single-layer WS2, one impact of a neutral 5 eV H atom, normal incidence, impact parameter 0.49 Å to a topmost S and 1.42 Å to W at 1.6 Å below the top, T = 0 K by r2SCAN molecular dynamics (remark: one trajectory, not a mean) => maximum depth d_max of H below the topmost host atom (negative above it) -0.77 Å, projectile–S distance of closest approach 0.99 Å, projectile–W distance of closest approach 2.64 Å, peak recoil kinetic energy of any single S atom in the slab 0.31 eV, peak recoil kinetic energy of any single W atom in the slab 0.05 eV
initially bare Si(100), with buckled dimers (p(2×2)), after adding 13.5 F per nm², one impact of a neutral 5 eV H atom, incident along the normal, aimed at a point 0.1 Å from the highest Si atom, on a line that passes 1.30 Å from F 0.8 Å above the top and 1.50 Å from F 0.6 Å above the top, slab at 0 K by r2SCAN molecular dynamics (remark: one trajectory, not a mean) => maximum depth d_max of H below the topmost host atom (negative above it) -1.10 Å, projectile–F distance of closest approach 1.44 Å, projectile–Si distance of closest approach 1.11 Å, peak recoil kinetic energy of any single Si atom in the slab 0.24 eV, peak recoil kinetic energy of any single F atom in the slab 0.16 eV